We ran LAK on r2SCAN geometries on an O atom (bonded to 1 Ga and 2 Zn; to 1 Ga and 3 Zn without the defect; 2.71 Å from the defect) at an O vacancy (charge 0; the missing O was bonded to 1 In, 1 Ga and 1 Zn; nearest metals In at 1.6 Å, Ga at 1.7 Å, Zn at 2.2 Å, Zn at 3.0 Å and Ga at 3.6 Å) in amorphous-phase InGaZnO4 (remark: such values missed their lab check; a learned potential made the glass) and found that its oxygen-17 quadrupolar coupling C_Q is 3.16 MHz. We ran HSE06 on r2SCAN geometries on an O atom (bonded to 3 In and 1 Ga at 1.96 to 2.33 Å) in amorphous In-Ga oxide (In:Ga = 3:1) (defect-free, quenched sample 2) (remark: such values missed their lab check; a learned potential made the glass) and found that its oxygen-17 quadrupolar coupling C_Q is 2.90 MHz.